transition-state theory on optB88-vdW//r²SCAN+rVV10 predicts that tricarbonyl(2,3-dimethylbutadiene)ruthenium adsorbed on a full inhibitor layer of acetic acid (bound by AcOH → C2H3O2* + ½ H2; 7.6 per nm²), less one molecule per cell, on pristine Ru(0001) (1.57 nm² supercell, gas pressure 10 Pa) (remark: not checked against measurements; with estimated vibrations) has a log10(θ) at adsorption-desorption equilibrium for the intact molecule, 250 °C, reactions ignored of -9.2.

r²SCAN with HSE06 band edges gives a substitutional H impurity at the As site (H_{As}) in zinc blende aluminum arsenide (F-43m) (Δμi = 0 for all elements, relative to the elemental phases) (remark: not checked against measurements) a defect formation energy at mid-gap of 3.89 eV and a most stable charge state with the Fermi level at midgap of 0.00 e.

rev-vdW-DF2 gives SiBr4 adsorbed on Si-terminated Mo5Si3(110) a ΔE_ZPE upon adsorption of 0.02 eV, a net charge of the adsorbed species by Bader analysis of -0.05 e, a Δφ on adsorption at 1.01 nm² per adsorbate of -0.19 eV and a maximum harmonic vibrational wavenumber of the adsorbate of 472 cm-1.

one-shot HSE06 on r²SCAN+rVV10 orbitals and geometries gives a free-standing (101)-cut membrane of rutile-structured SnO2 (P42/mnm) comprising 6 cationic layers (F substituted for O at 2 F per O, 1 O replaced per 27 Å² on each face) (remark: not checked against measurements; the k-mesh can miss a band edge) an ionisation potential averaged over the two faces of 9.98 eV.

r²SCAN+rVV10 predicts that the reaction GeH4(g) → GeH3* + H* (dissociative adsorption; GeH3 goes to the Si atom and H to the Ge atom) at two bonded surface atoms (bare Si and bare Ge) on otherwise H-covered Si(110) (1.25 nm² cell) (remark: one fragment hasn't reached its own site; other bonds change too) has a zero-point vibrational energy (ZPVE) correction to the reaction energy of the product relative to the separated reactants of 0.03 eV.

DFT-r2SCAN predicts that the IDB* inversion domain boundary on (10-10) in hexagonal gallium phosphide (P6_3mc) (repeat distance 30 Å) (remark: not checked against measurements; a shift away from the gap comes only from the repetition) has a computed band-gap shrinkage of -0.002 eV, a VBM shift relative to the perfect crystal of -0.013 eV and a conduction band offset relative to the perfect crystal (positive upward) of -0.010 eV.

rev-vdW-DF2 gives a layer of C adatoms on the Si-terminated TiSi(210) surface (b < c < a setting) (0.97 nm² surface supercell) a work function for an areal density of 1.0 adsorbates per nm² of 4.44 eV and a mean Bader charge per adsorbate at 1.0 per nm² of -2.16 e.

HSE06 on r²SCAN geometries predicts that an H atom (neighbours Ga at 1.57 Å (which has 3 O); nearest O at 2.73 and 2.86 Å) at an O vacancy holding one H (charge +1; as H on metal; the missing O was bonded to 2 In and 1 Ga; nearest metals Ga at 1.7 Å, In at 2.1 Å, Zn at 3.3 Å, In at 3.4 Å and In at 3.6 Å) in low-density a-InGaZnO4 model with ρ = 4.75 g·cm⁻³ (remark: such values missed their lab check, which had only other elements; a learned potential made the glass; includes a lasting rearrangement of the glass) has a ²H quadrupole coupling C_Q (eQV_zz/h) of 0.071 MHz and an EFG asymmetry parameter η of 0.06.